We ran r²SCAN+rVV10 on ordered Ga<sub>0.875</sub>Al<sub>0.125</sub>P [F-43m] and found that its elongation of the crystal's equilibrium form is 1, its equilibrium morphology flatness is 1, its area fraction of the dominant facet family in the Wulff shape is 96 %, its average surface energy of the equilibrium crystal shape is 1.09 J/m², its nanoparticle formation energy (size 5 nm) is -0.361 eV atom⁻¹ and its ECS sphericity is 0.91. We ran r2SCAN on NaTa<sub>11</sub>B<sub>4</sub>Bi<sub>2</sub> [Pmm2] and found that its elongation of the crystal's equilibrium form is 1.09, its equilibrium morphology flatness is 5.78, its area fraction of the dominant facet family in the Wulff shape is 76 %, its average surface energy of the equilibrium crystal shape is 0.71 J/m², its nanoparticle formation energy (size 5 nm) is -0.229 eV atom⁻¹ and its ECS sphericity is 0.56. We ran r2SCAN on CsSc<sub>2</sub>Zr<sub>2</sub>N<sub>5</sub> [P2<sub>1</sub>/m] and found that its elongation of the crystal's equilibrium form is 1.05 and its area fraction of the dominant facet family in the Wulff shape is 93 %. We ran r2SCAN on Hf6N2Po [P21212] and found that its elongation of the crystal's equilibrium form is 1.04 and its area fraction of the dominant facet family in the Wulff shape is 93 %.